Calculated properties

| compound | case | functional | remark | result |
|---|---|---|---|---|
| N on O's site with added F near the interface of amorphous SiO2 on amorphous InGaZnO4 (model 2) | 6.4 Å into the amorphous InGaZnO4 from interface 1 | HSE06 | one site in one model; a metastable level; the glass itself may hold the carrier; includes a wider rearrangement of the stack; this method missed its lab check | +1/0 CTL referenced to the VBM of amorphous InGaZnO<sub>4</sub> 2.01 eV |
| O vacancy with added N near the amorphous Al<sub>2</sub>O<sub>3</sub>/amorphous InGaZnO<sub>4</sub> interface | in the amorphous Al<sub>2</sub>O<sub>3</sub>, 5.1 Å away from interface 2 | TASK | one site in one model; a metastable level in HSE06; includes a wider rearrangement of the stack; the same calculation in HSE06 missed its lab check | +3/+2 CTL referenced to the VBM of amorphous InGaZnO<sub>4</sub> 0.62 eV |